Simulation summary

cubic antiperovskite Ca3GeO (Pm-3m), W substituting for Ca, 1 in 24
functional: DFT (r2SCAN)
remark: doubtful: the moment doesn't fit the electron count, so bands are partly filled on this k-mesh
calculated HOMO-LUMO energy gap ΔE_HL: 0.000 eV

MgCu2SiS4 (Pmn2_1), Pd-on-Si substitution, 1 in every 4 substituted
functional: DFT-PBEsol
substitution energy: 2.77 eV